According to r2SCAN+rVV10, single Ir atom on free-standing graphene with a six-atom vacancy (one ring removed) whose 6 edge atoms are substituted by O (remark: not checked against measurements; assumes that the spin changes freely; a lower state that displaces an atom of the sheet isn't counted) has a barrier to pass through the sheet from its deepest site of 1.65 eV.
At the HSE06+rVV10 on r2SCAN+rVV10 geometries level, Zr/1T-TiS₂ monolayer with one upper-face S monovacancy (one Zr atom, no substrate) (remark: not checked against measurements; the atom pulls one of the sheet's from its place; assumes that the spin changes freely; a lower state that displaces an atom of the sheet isn't counted) shows a barrier to pass through the sheet from its deepest site of 1.23 eV.
At the HSE06+rVV10 on r2SCAN+rVV10 geometries level, one Ga atom on free-standing monolayer InSe with one Se vacancy in the upper face (remark: not checked against measurements; a lower state that displaces an atom of the sheet isn't counted) shows a barrier to pass through the sheet from its deepest site of 1.94 eV.
According to RPBE on r2SCAN+rVV10 geometries, one Hf atom on free-standing monolayer 1T-TiS2 with two S vacancies, one in each face and as close as they can be (remark: not checked against measurements; the empty opening is metastable; at its deepest site the atom has taken the place of one Ti, which it pushed off; a lower state that displaces an atom of the sheet isn't counted) has a barrier to pass through the sheet from its deepest site of 1.39 eV.